Computed values

Calculations on Si(Hf)-N(O) in hafnon (hafnium orthosilicate) with PBE0 (remark: N_O–Si_Hf(+5) may not be converged; N_O–Si_Hf(+4) may not be converged) yield a charge-state transition level (4+/5+) referenced to the VBM of 1.08 eV.
With r2SCAN with HSE06 band edges, we obtain for the Sc(i) defect in scandium tantalate (Pnc2, #30) (remark: further charges may be stable) a charge-state transition level (2+/3+) referenced to the VBM of 4.28 eV, a charge-state transition level (2+/3+) under the CBM of 0.96 eV, a charge-state transition level (+/2+) referenced to the VBM of 4.58 eV and a charge-state transition level (+/2+) under the CBM of 0.66 eV.
With HSE06, we obtain for the La(Ca) defect in C12H16CaK2N12O16 (C2/m, #12) (remark: further charges may be stable) a charge-state transition level (0/+) referenced to the VBM of 5.49 eV and a charge-state transition level (0/+) under the CBM of 0.71 eV.
With r2SCAN, we obtain for Sc(Hf)-Al(Hf) in ferroelectric orthorhombic hafnia (remark: the host may rearrange around Al_Hf–Sc_Hf(0)) a charge-state transition level (2-/0) referenced to the VBM of 0.68 eV.
Calculations on La(Zr)-C(O) in baddeleyite (zirconium dioxide) with HSE06 (remark: the host may rearrange around C_O–La_Zr(+5); C_O–La_Zr(+5) may not be converged) yield a charge-state transition level (3+/5+) referenced to the VBM of 2.60 eV and a charge-state transition level (3+/5+) under the CBM of 2.60 eV.
With HSE06, we obtain for the Sn(Bi) defect in AgBi3O2(PO4)2 (P1, #1) (site 1a at 0.18 0.59 0.07) a charge-state transition level (-/+) referenced to the VBM of 1.50 eV and a charge-state transition level (-/+) under the CBM of 2.23 eV.
Calculations on the Va(Si) defect in gamma-silicon nitride (site 16d at 0.5 0.5 0.5) with HSE06 yield a charge-state transition level (-/0) referenced to the VBM of 1.48 eV, a charge-state transition level (-/0) under the CBM of 3.27 eV, a charge-state transition level (2-/-) referenced to the VBM of 1.88 eV, a charge-state transition level (2-/-) under the CBM of 2.87 eV, a charge-state transition level (3-/2-) referenced to the VBM of 2.16 eV and a charge-state transition level (3-/2-) under the CBM of 2.59 eV.
With DD-RSH-CAM, we obtain for the Va(Zn) defect in ZnGaAsS (R3m, #160) (remark: further charges may be stable) a charge-state transition level (2-/-) referenced to the VBM of 0.68 eV and a charge-state transition level (2-/-) under the CBM of 1.51 eV.
Calculations on O vacancy in rock-salt CaO (Fm-3m) with HSE06 (remark: further charges may be stable) yield a charge-state transition level (+/2+) referenced to the VBM of 2.13 eV, a charge-state transition level (+/2+) under the CBM of 3.18 eV, a charge-state transition level (0/+) referenced to the VBM of 3.87 eV and a charge-state transition level (0/+) under the CBM of 1.44 eV.
With r2SCAN+rVV10 with HSE06 band edges, we obtain for interstitial H in zinc-blende InAs (F-43m) a charge-state transition level (0/+) referenced to the VBM of 0.42 eV and a charge-state transition level (0/+) under the CBM of 0.00 eV.
Calculations on the Li(Cd) defect in CdZn3S4 (P-43m, #215) with HSE06 yield a charge-state transition level (-/+) referenced to the VBM of 0.39 eV and a charge-state transition level (-/+) under the CBM of 2.55 eV.
With HSE06, we obtain for the Ga(Ge) defect in Ge5Si11 (P1, #1) (site 1a at 0.49 0.43 0.69) a charge-state transition level (-/0) referenced to the VBM of 0.03 eV and a charge-state transition level (-/0) under the CBM of 1.05 eV.